When polar orthorhombic (Pca21) Hf0.5Zr0.5O2 with S on 3.12% of the anion sites (stress-free, one quasi-random Hf16Zr16O62S2 cell) is calculated with r²SCAN+rVV10, the effective coordination number of S is 3.4 and the mean bond length around S is 2.479 Å.
We ran r²SCAN+rVV10 on tetragonal (P42/nmc) Hf0.5Zr0.5O2 with S on 6.25% of the anion sites (fully relaxed Hf<sub>16</sub>Zr<sub>16</sub>O<sub>60</sub>S<sub>4</sub> supercell, one special quasi-random structure) (remark: the tetragonal cell is distorted, and is tetragonal only on average) and found that its effective coordination number of S is 3.8 and its mean bond length around S is 2.564 Å.